First-principles data

With PET-OMAD-S (machine-learned potential), we obtain for a Cs$_{5}$ClBr$_{4}$(100) slab (No. 87) (11.3-Å-thick slab) a surface energy γ of 0.11 J m⁻².

Calculations on an In$_{6}$P$_{5}$As(010) slab (No. 8) (18.8-Å-thick slab) with PET-MAD-S 1.6 (machine-learned potential) yield a surface energy γ of 0.72 J m⁻².

With PW91, we obtain for a Hf$_{2}$Au(001) slab (No. 139) (17.3-Å-thick slab) (remark: doubtful: it includes the strain energy of another functional's geometry) a surface energy γ of 2.69 J m⁻².

Calculations on a W$_{2}$MoSi$_{6}$(001) slab (No. 69) (20.4-Å-thick slab) with PBE (remark: doubtful: it includes the strain energy of another functional's geometry) yield a surface energy γ of 2.27 J m⁻².

Calculations on an ω-Ti(0001) slab (7.5-Å-thick slab) with MACE-MPA-0 (machine-learned potential) yield a surface energy γ of 2.37 J m⁻². As measured, Ti (P63/mmc) has a mean surface energy of 1.7 J/m².

Calculations on a hexagonal close-packed Al(10$\bar{1}$1) slab (10.9-Å-thick slab) with MEAM (force field) yield a surface energy γ of 0.72 J m⁻². In experiments on Al (Fm-3m), the mean surface energy is 0.98 J/m² (solid-vapor surface).

With PBE, we obtain for the (010) surface of petříčekite (CuSe$_{2}$) (12.5-Å-thick slab) a surface energy γ of 0.13 J m⁻².

Calculations on a 2H-AlP(11$\bar{2}$0) slab (7.7-Å-thick slab) with PBEsol yield a surface energy γ of 0.89 J m⁻².

Calculations on a PtHgSn(110) slab (No. 216) (6.8-Å-thick slab) with PET-OMat-S (machine-learned potential) yield a surface energy γ of 0.61 J m⁻².

With PBEsol, we obtain for a Hf$_{2}$TiMoC$_{4}$(010) slab (No. 12) (6.3-Å-thick slab) a surface energy γ of 3.42 J m⁻².

Calculations on a rock-salt HfN(001) slab (4.5-Å-thick slab) with r2SCAN+SOC (remark: doubtful: it includes the strain energy of another functional's geometry) yield a surface energy γ of 1.69 J m⁻².

With PBE+D3(BJ), we obtain for a B2 CsI(110) slab (9.6-Å-thick slab) (remark: doubtful: it includes the strain energy of another functional's geometry) a surface energy γ of 0.20 J m⁻².